Calculated properties

With PBEsol on HSE06 geometries, we obtain for the Al-Fe pair (Al$_{Si}$–Fe$_{i}$) in silicon-I (charge 0, spin 3/2, about Cs symmetry, nucleus: Fe with 9 Si at 2.45 to 2.80 Å and 1 Al at 2.46 Å, part of the defect and with the most spin) (remark: transition-metal guests' couplings missed their lab check; the orbital term is left out, and may be large) an A$_{iso}$(⁵⁷Fe) of -11.3 MHz and an iron-57 axial hyperfine constant (A∥ − A$_{iso}$)/2 of 1.27 MHz.
With r²SCAN+rVV10, we obtain for an N(Si)2 dangling-bond defect near the Si(001)/Si$_{3}$N$_{4}$ interface (4.4 Å into the amorphous Si3N4 from interface 1, total charge 0, reaction: N• + H2 → N-H + H) (remark: one path at one site in one model; the products have a lower arrangement; not checked against measurements) an E$_{a}$,rev of 0.41 eV.
With r²SCAN + Landauer transport, we obtain for the Al-substituted (Ni site) asymmetric 52.2° Σ75 (3 $\bar{4}$ 0)/(2 $\bar{1}$1 10) boundary in NiAl (CsCl type) (lowest arrangement found, 1.63 antisite atoms per nm²) (remark: this method missed its lab check on pure metals' clean boundaries; a lower structure may exist; may not be converged) a RA product of 0.717 fΩ m², a R̄ (incident from (3 $\bar{4}$ 0) grain) of 42.2 %, a R̄ (incident from (2 $\bar{1}$1 10) grain) of 42.8 % and a Landauer–Büttiker conductance per unit area of 0.5925 ×10¹⁵ S/m².
With rev-vdW-DF2, we obtain for the reaction Ru(C2H5)Cp(CO)2* → Ru(cyclo[CCHCHCHCH])(C2H5)(CO)2* + H* on Ru(10-11) (remark: this method puts whole depositions too far uphill; a ligand is bound by another atom than usual; a pose with a barely broken bond is lower) a reaction energy E$_{rxn}$, non-interacting separate adsorbates of -1.41 eV.
With DD-PBE0 on r²SCAN geometries, we obtain for an extra Cs atom in hydrogenated amorphous silicon nitride (SiN:H) with 20% H (Fermi level at mid-gap) (remark: not checked against measurements; the glass is a bond-switching model; the guest binds to a flaw of the glass in some cells) a charge state with the lowest formation energy of 1 e.
With DD-RSH-CAM, we obtain for an As-on-O substitution in Dy$_{2}$O$_{3}$ (dysprosium oxide) [Ia$\bar{3}$] a d$_{min}$(As–O), q = +5 of 1.73 Å, a displacement of As from the lattice site in charge state +5 of 2.25 Å, a d$_{min}$(As–O), q = +3 of 1.80 Å, a displacement of As from the lattice site in charge state +3 of 2.20 Å, a d$_{min}$(As–O), q = +1 of 1.86 Å and a displacement of As from the lattice site in charge state +1 of 1.40 Å.
With HSE06, we obtain for gadolinium- and germanium-doped Pca2_1 Hf$_{0.5}$Zr$_{0.5}$O$_{2}$ with the two dopants on 12.5% and 6.25% of the cation sites respectively and 3.12% of the O sites vacant for charge compensation (stress-free, one quasi-random Hf13Zr13Gd4Ge2O62 cell) (remark: not checked against measurements; 4f levels left out) a calculated electronic band gap (counting any defect levels) of 5.3 eV.
Calculations on HfCl$_{3}$I⁻(g) → HfCl$_{3}$⁻(g) + I(g) with ωB97M-V//ωB97X-D3(BJ) (remark: not checked against measurements) yield a ΔE$_{diss}$(0 K) of 3.59 eV.
Calculations on the substitution of Cl⁻ for H$_{2}$O in [TiCl$_{3}$(H$_{2}$O)$_{3}$]⁺ to form [TiCl$_{4}$(H$_{2}$O)$_{2}$] in aqueous solution with ωB97M-V/SMD//B3LYP-D4 with 12 explicit outer waters (remark: this method missed its lab check; the method's mean absolute error on like measurements is 1.8 log units) yield a log10 of the stability constant at 25 °C of -1.5 and a standard-state reaction Gibbs free energy (25 °C) of 8.6 kJ/mol.
Calculations on the gas-phase reaction HCl + cyclo[CH2SiH2CH2SiH2] → CH3SiH2CH2SiH2Cl (second reactant: a molecular model of a carbosilane ring of two Si; surface modeled: a low-k organosilicate) with PW6B95-D3(BJ)//ωB97X-D3(BJ) (remark: not checked against measurements) yield an activation enthalpy at 298 K relative to the separated reactants on the singlet surface of 104.5 kJ/mol.
With optB86b-vdW, we obtain for a 5-layer stack of WS2 in AbA BcB CaC AcA BaB stacking (sites lettered from the bottom, anions in capitals) (remark: not checked against measurements) a lattice const. (fixed to the 1L value) of 3.168 Å, an interlayer binding energy per van der Waals gap of 25.18 meV Å⁻², a dipole potential step (upper vacuum relative to lower vacuum) of -57.8 mV and a vertical 2D polarization (up is positive) of -0.512 pC/m.
Calculations on the reaction TiCl4(g) + 3/2 [AlCl3]2(g) + 13/2 H2(g) → Al3Ti(s) + 13 HCl(g) with RPBE//rev-vdW-DF2 (remark: this method missed its lab check, putting depositions too far uphill) yield a reaction energy (electronic) of 13.15 eV, a Gibbs reaction energy at 200 °C, all gases at 1 bar each of 10.32 eV, a Gibbs reaction energy at 300 °C, all gases at 1 bar each of 9.74 eV and a Gibbs reaction energy at 400 °C, all gases at 1 bar each of 9.16 eV.
Calculations on HfO$_{2}$ in the polar orthorhombic Pca2_1 structure with Mo replacing 6.25% of the cations and 3.12% of the cation sites left empty for charge compensation (stress-free, one quasi-random Hf29Mo2O64 cell) with LDA yield an ε$_{r}$^S (static, mean) of 22.5, an ε$_{a}$ at fixed strain (static, long axis) of 21.0, a strain-clamped static dielectric constant ε$_{bb}$ of 23.8 and an ε$_{cc}$(0) at fixed strain, c being the polar axis of 22.7.
Calculations on CH$_{3}$CCH$_{3}$* → CH$_{3}$CCH$_{2}$* + H* on N/Ti-terminated TiN(100) with harmonic transition-state theory on rev-vdW-DF2 (remark: this method missed its lab check on barriers) yield a log10 of the rate constant of the forward reaction in s⁻¹ at 200 °C of 3.9, a log10 of the rate constant of the forward reaction in s⁻¹ at 300 °C of 5.7, a log10 of the rate constant of the forward reaction in s⁻¹ at 400 °C of 7.0 and a log10 of the backward rate constant in site⁻¹ s⁻¹ at 300 °C and unit coverages of 6.2.
Calculations on the aqueous cleavage of the Si-H bond of SiH(SiH3)2-H (a cluster model of silicon) by HF2⁻ (1 further explicit water, etchant at 1 mol/L, associative path) with DLPNO-CCSD(T)/CBS//B3LYP-D4 plus ωB97M-V/SMD solvation (remark: this method missed its lab check; with so few waters the separated reactants lie too high, so the etchant seems too reactive) yield a ΔG of the reactant complex vs. separated reactants (25 °C) of 35.8 kJ/mol, a relative Gibbs energy of TS1 (Si-F formation, 25 °C, separated reactants taken as zero) of 75.3 kJ/mol, a ΔG$_{IM}$ relative to the sum of the isolated reactants (adduct intermediate, T = 25 °C) of 69.7 kJ/mol, a Gibbs energy of the second transition state relative to the separated reactants (Si-F forms, Si-H breaks and H transfer, 25 °C) of 88.4 kJ/mol and a ΔG(separated reactants → product complex) at 25 °C of -41.4 kJ/mol.
Calculations on RhCl(PF3)2* → Rh(PF3)2* + Cl* on Rh(111) already carrying 3.8 × 10¹⁴ NH/cm² (cell cross-section 1.57 nm^2) with harmonic transition-state theory on RPBE//rev-vdW-DF2 (remark: may be too fast, as any rise to the separated fragments isn't counted) yield a log10 of the reactive sticking coefficient at 300 °C, neglecting site blocking by the layer of 0.0.
With r²SCAN on r²SCAN+rVV10 geometries, we obtain for one CO2 molecule in hydrogenated amorphous Si network (H$_{12}$Si$_{108}$) in which 10% of the atoms are H (remark: not checked against measurements; a learned potential made the glass; for the intact gas, which may also react with the glass; may be too low, as a cell with no path isn't counted) a barrier to permeation (highest point of the easiest path through the glass, relative to the free gas, median from one cell) of 1.79 eV and a barrier to diffusion (highest point of the easiest path through the glass, relative to the lowest site, median from one cell) of 1.36 eV.
With rev-vdW-DF2 on r²SCAN+rVV10 geometries, we obtain for the reaction Si-N + HF → Si-F + H-N of one molecule with one Si-N bond in amorphous SiBCN with 8% H (modelled as Si28B24N54C8H10) (lowest found in a search over such bonds) (remark: barely checked against measurements; the glass is a bond-switching model; this glass's gap and easiest reactions may be those of defects; probably about 0.2 eV too low, to judge by coupled cluster on molecules; the molecule may have easier ways to react; the attacked bond doesn't fully break) a reaction barrier measured from the free molecule and the empty glass of -0.68 eV.
With r²SCAN, we obtain for a Ge-on-Zr substitution in m-zirconia (net spin 1 μB at charge +1 and 0 μB at charge 0) (remark: the host also self-traps holes; such energies were too low in their lab check) an optical ionization energy (vertical) for hole detrapping from charge +1 of 1.00 eV.
Calculations on a Ga atom (bonded to 4 O; 3.56 Å from the defect) at interstitial H (charge -1; as a hydroxyl; nearest metals Zn at 2.3 Å, Zn at 2.4 Å, Ga at 2.5 Å, In at 2.7 Å and In at 3.0 Å) in amorphous multicomponent oxide with In, Ga and Zn cations in a mole ratio of 1:2:1 with r²SCAN (remark: not checked against measurements; a learned potential made the glass; metals trap two of the electrons, and in HSE06 such forms are almost never as stable as charge +1; without the cell's charged background, about 0.2 eV higher per unit of positive charge; with the core hole its sign may differ) yield a ΔE$_{B}$(Ga 1s, initial state) with respect to the pristine-film Ga average of -0.11 eV and an initial-state chemical shift of the Ga 1s XPS binding energy from the same atom's defect-free value of -0.01 eV.
With r²SCAN, we obtain for diffusion of the Si self-interstitial along the coincidence interface of C54 TiSi2(001) with bcc Ta(110) (matched at 6:15 surface cells, rotated by 10.7°, Ta strained by 1.6% and 0.2%, with a the shortest axis and c the longest) (remark: this method missed its lab check; an idealized interface; metastable, as the host can rebuild around the defect; may depend on the cell's width) a migration activation energy E$_{a}$,m parallel to [110] of 1.03 eV, an in-plane migration barrier perpendicular to [110] of 1.03 eV, a migration barrier along the easiest direction, referenced to bulk of 0.97 eV and a migration barrier in the easiest direction minus the bulk's, plus the segregation energy of -0.80 eV.
Calculations on a wurtzite AlN(0001) capacitor with short-circuited Mo(111) electrodes (8 cation planes thick, bcc Mo strained to fit the film, abrupt single-domain model) with PBEsol with a finer k-mesh on r²SCAN+rVV10 geometries (remark: the same calculation in HSE06 missed its lab check; an electrode reconstructed) yield an electron barrier height for polarization directed away from the interface of 2.34 eV, an electron Schottky barrier height with polarization pointing toward the interface of 2.33 eV, a depth of the valence-band maximum below the electrode Fermi level (P away from the interface) of 1.88 eV and a hole Schottky barrier height with polarization pointing toward the interface of 1.89 eV.
Calculations on Mo(NtBu)2(NMe2)2 adsorbed on bare RuO2(110) (coverage 0.85 per nm², intact) with r²SCAN+rVV10 (remark: partly dissociated, with a bond stretched by over 18%; the slab's magnetism is unchecked; the slab's magnetism is probably much exaggerated; at best metastable, as a reacted form is lower in r2SCAN+rVV10) yield a surface deformation energy of 1.91 eV, an adsorbate contribution to the deformation energy of 4.22 eV, a ΔE$_{int}$ of the deformed adsorbate and slab of -9.37 eV and a change in nonlocal dispersion energy on adsorption of -1.61 eV.
Calculations on the removal of one surface atom as CuBr(g) on Br-adsorbed Cu(100) (θ = 7.9 Br/nm², initially adsorbate-free surface) (1.01 nm² cell) with RPBE//r²SCAN+rVV10 (remark: not checked against measurements; an upper bound) yield a ΔE$_{removal}$ at the most favorable site found, with any ligands drawn from the surface of 1.73 eV.
Calculations on SiCl4 adsorbed on bare AlN(10-10) (coverage 1.08 per nm², intact) with HSE06-D3//r²SCAN+rVV10 (remark: not checked against measurements; at best metastable, as a reacted form is lower in r2SCAN+rVV10) yield an energy of adsorption, negative when adsorption is favorable of -0.98 eV.
Calculations on CsCl-type ZrRu (r2SCAN structure) with r²SCAN + SOC + Boltzmann transport with a constant mean free path (remark: not checked against measurements) yield a transverse ordinary magnetoresistance Δρ/ρ$_{0}$ (three-axis mean, B × mean free path = 100 T·nm) of 0.86 %, a transverse ordinary magnetoresistance Δρ/ρ$_{0}$ (three-axis mean, B × mean free path = 1000 T·nm) of 36 %, a longitudinal orbital MR ratio [ρ(B) − ρ(0)]/ρ(0) at Bℓ = 100 T nm, three-axis mean of 0.051 % and a longitudinal orbital MR ratio [ρ(B) − ρ(0)]/ρ(0) at Bℓ = 1000 T nm, three-axis mean of 1.0 %.
With r²SCAN-D4/SMD//B3LYP-D4, we obtain for the aqueous cleavage of the Si-H bond of Si(OSiH3)(SiH3)(OH)-H (a cluster model of silicon with oxygen) by OH⁻ (3 further explicit waters, etchant at 1 mol/L, associative path) (remark: this method missed its lab check; the change with temperature is unreliable) a log10(k$_{Eyring}$/s⁻¹) per bond at 80 °C with 1 mol/L etchant of 6.9.
Calculations on a Zn atom (bonded to 4 O; 2.63 Å from the defect) at an O vacancy holding two H (charge +2; as one H on metal and a hydroxyl; the missing O was bonded to 1 In, 1 Ga and 1 Zn; nearest metals Ga at 1.8 Å, In at 2.4 Å, Zn at 2.5 Å, Zn at 3.0 Å and Ga at 3.6 Å) in amorphous InGaZnO$_{4}$ with HSE06 on r²SCAN geometries (remark: such values missed their lab check; a learned potential made the glass; the sign means little, as η is near 1) yield a nuclear quadrupole coupling constant C_Q of ⁶⁷Zn of -12.4 MHz.
Calculations on Si–O bond breaking mediated by two HF in the SiO$_{2}$ model compound Si(OSiH$_{3}$)(OH)$_{2}$-OSiH$_{3}$ in water (3 further explicit waters, etchant at 1 mol/L, its parts already together, associative path) with LC-ωPBE-D3(BJ)/SMD//B3LYP-D4 (remark: this method missed its lab check; the change with temperature is unreliable) yield a common logarithm of the transition-state theory (TST) rate per bond per second with 1 molar pre-associated etchant at 80 °C of 1.2.
With HSE06-D3(BJ)//r²SCAN+rVV10, we obtain for a neutral P atom on Si's site in Si(001)-(2×1):Br (2.36 nm² cell) (remark: r2SCAN+rVV10 missed its lab check; its electronic state is in doubt) a segregation energy from layer 9 to the surface layer, negative if favorable of 0.49 eV, a segregation energy from layer 9 to layer 2, negative if favorable of -0.14 eV, an energy change on moving the atom from the ninth to the third layer, between dimer rows of 0.23 eV, a ΔE(9→3) under a dimer row, negative when favorable of -0.26 eV, a segregation energy from layer 9 to layer 4 (between dimer rows), negative if favorable of 0.15 eV and a segregation energy from the ninth to the fourth atomic layer (under a dimer row), negative if favourable of -0.13 eV.
Calculations on HfO$_{2}$ in the tetragonal P42/nmc structure with Sc replacing 12.5% of the cations, charge-balanced by vacancies on 3.12% of the O sites (clamped to the polar phase's (111) plane at +2% biaxial strain, in its own lowest orientation, one quasi-random Hf28Sc4O62 cell) with r²SCAN (remark: the same calculation in r2SCAN+rVV10 missed its lab check; the tetragonal cell is distorted, and is tetragonal only on average) yield an ε$_{r}$^S (static, mean) of 26.4, a static ε^S$_{33}$ in the film frame, fourfold axis at ~55° to the film normal of 23.0, a minimum principal static dielectric constant (clamped, constant strain) of 19.5, an intermediate principal value of the clamped static dielectric tensor of 28.5 and a largest principal static dielectric constant at fixed strain of 31.1.
With CCSD(T)//PBE0-D3(BJ), we obtain for the gas-phase reaction AlI3 + HF → AlFI2 + HI a 298 K reaction enthalpy of -32.6 kJ/mol.